DFT results

A Si atom (in C4H13N2Si; bonded to H and 2 N, and to Si of the surface) of reacted SiH(NMe2)3 (split into C4H13N2Si (on Si) and C2H6N (on Si)) on bare Si(100) in the p(2×2) buckled-dimer reconstruction (at a coverage of 0.85/nm²) was studied in r²SCAN+rVV10 (remark: other products may be lower), where its d_Si-H equals 1.48 angstrom, its d<sub>min</sub>(Si–N) equals 1.70 angstrom, its longest Si–N bond equals 1.95 angstrom, its Si–Si bond length to the surface equals 2.36 angstrom and its vertical position with respect to the top non-H surface atom prior to adsorption equals 1.7 angstrom.